{"formula": "Na5(CN2)2(N3)", "sg": "#8", "xc": "r2SCAN+rVV10", "heat of formation [eV atom⁻¹]": -0.42}
{"formula": "HgIr2S4", "sg": "#227", "xc": "HSE06", "calculated band gap [eV]": 1.87}
{"formula": "Ta2O3(C2O4)2", "sg": "#12", "xc": "r2SCAN+rVV10", "volumetric mass density [g cm⁻³]": 4.18, "energy above the convex hull of competing phases [meV/atom]": 132, "atomization energy per atom [eV atom⁻¹]": 6.53}
{"formula": "CdIn2", "sg": "#139", "xc": "r2SCAN, from the optical spectrum", "Drude plasma frequency [eV]": 10.20}
{"formula": "ordered GeTe0.5Se0.5", "sg": "#8", "case": "gap: HSE06, wavelength: 589, thickness: 100", "xc": "an independent-particle absorption spectrum (r2SCAN, shifted to HSE06's gap)", "calculated absorption onset offset E_onset − E_g [eV]": 0.17, "polarization anisotropy of the absorption onset [eV]": 0.17, "optical absorption coefficient α at 589 nm [per μm]": 79.41, "theoretical maximum solar cell efficiency for a film 100 nm thick [%]": 20.5, "n(589 nm)": 6.09, "birefringence at a wavelength of 589 nm": 0.476}
{"formula": "SmTaC2", "sg": "#166", "xc": "PBEsol", "direction-averaged CLTE (PBEsol, full QHA, T = 300 K) [ppm/°C]": 7.6, "PBEsol thermal expansion mode cancellation ratio −α_neg/α_pos at 300 K [%]": 0.0, "magnitude of the average linear CTE at 300 K from PBEsol [ppm/°C]": 7.3}
{"formula": "TlBiTi2O6", "sg": "#160", "xc": "HSE06", "calculated band gap [eV]": 2.22}
{"formula": "Lu2Cr2C3", "sg": "#12", "xc": "r2SCAN", "heat of formation [eV atom⁻¹]": -0.37}
{"formula": "CsTl7", "sg": "#166", "xc": "r2SCAN", "volumetric mass density [g cm⁻³]": 9.24, "energy above the convex hull of competing phases [meV/atom]": 58, "atomization energy per atom [eV atom⁻¹]": 1.93, "N(E_F) [per eV per atom]": 0.44}
{"formula": "Rb12Zr6AsF33", "sg": "P1", "xc": "r2SCAN, of the electrons alone, at long wavelengths", "refraction index": 1.572, "birefringence Δn": 0.191}
{"formula": "cesium hexachlorotantalate(V) (CsTaCl6)", "sg": "#148", "xc": "G0W0 with spin-orbit coupling", "calculated band gap [eV]": 5.13}
{"formula": "Sc2RuAg2", "sg": "#139", "xc": "r2SCAN", "electrical resistivity of a square nanowire 8 nm wide at 300 K (r2SCAN) [micro-ohm cm]": 17.8}
{"formula": "CsB3O5", "sg": "P41212", "xc": "DD-r2SCANH with spin-orbit coupling", "DD-r2SCANH minimum direct gap minus fundamental gap [eV]": 0.00}
{"formula": "Lu3Ni4Ir2B3", "sg": "C2", "xc": "PBE", "degree of current spin polarization (negative when minority-spin dominated) [%]": 0.0}
{"formula": "Mn3Pd3Si2As", "sg": "#189", "xc": "r2SCAN", "volumetric mass density [g cm⁻³]": 7.62, "energy above the convex hull of competing phases [meV/atom]": 83, "atomization energy per atom [eV atom⁻¹]": 4.25, "N(E_F) [per eV per atom]": 0.31}
{"formula": "defect chalcopyrite ZnGa2S4", "sg": "I-4", "case": "temperature: 300, bands: hse06, carriers: holes, doping: 19", "xc": "AMSET (r2SCAN's bands fitted to HSE06's, with spin-orbit coupling)", "POP share of the total hole scattering rate at 300 K (pure crystal) [%]": 78, "hole POP scattering rate at 300 K (undoped crystal) [per ps]": 75.7, "AMSET thermopower at 300 K for 10¹⁹ cm⁻³ hole doping [μV K⁻¹]": 406}
{"formula": "mercury(I) molybdate (Hg2MoO4)", "sg": "#63", "xc": "r2SCAN", "net spin moment [μ_B/atom]": 0.00}
{"formula": "PbCl2-type thorium(IV) sulfide", "sg": "#62", "xc": "r2SCAN", "volumetric mass density [g cm⁻³]": 7.24, "energy above the convex hull of competing phases [meV/atom]": 13, "atomization energy per atom [eV atom⁻¹]": 6.25, "expt.": "density 7.3 g/cm³ (pycnometry), cohesive energy 6.15 eV per atom (heats of formation)"}
{"formula": "BeSiAsP", "sg": "Pmm2", "case": "carriers: holes, per-atom: 0.1", "xc": "r2SCAN", "r2SCAN superconducting transition temperature at a doping of 0.1 holes per atom [K]": 2.9, "superconducting critical temperature T_c at a hole doping of 0.1 per atom (anisotropic theory, r2SCAN) [K]": 3.1, "r2SCAN electron-phonon coupling constant λ at a doping of 0.1 holes per atom": 0.51, "r2SCAN ω_ln for hole doping of 0.1 per atom [meV]": 23.1}
{"formula": "Sc2NiCu", "sg": "#225", "case": "wavelength: 800, thickness: 10", "xc": "PBE, for the best-conducting or the mean polarisation", "lowest plasmon energy (best-conducting or mean polarization) [eV]": 13.13}
{"formula": "Ca2Mg7Hg2", "sg": "Ibam", "xc": "r2SCAN", "heat of formation [eV atom⁻¹]": -0.18}
{"formula": "tantalum oxide phosphate (TaO(PO4))", "sg": "#76", "xc": "at 0 K, r2SCAN", "largest clamped electro-optic coefficient [pm/V]": 59.70, "clamped n³r along the optimal direction [pm/V]": 484.5, "maximum clamped EO figure of merit n³r/ε_r (ε_r in the field direction) [pm/V]": 12.40}
{"formula": "disodium tellurate (Na2TeO4)", "sg": "#13", "xc": "r2SCAN", "heat of formation [eV atom⁻¹]": -1.49, "expt.": "Na2TeO4 (phase not stated): formation enthalpy -1270.7 kJ/mol (298 K)"}
{"formula": "K2SrCl4", "sg": "#122", "xc": "r2SCAN+rVV10", "remark": "without LO-TO splitting", "highest phonon wavenumber at q = 0 (without LO–TO splitting) [cm-1]": 208}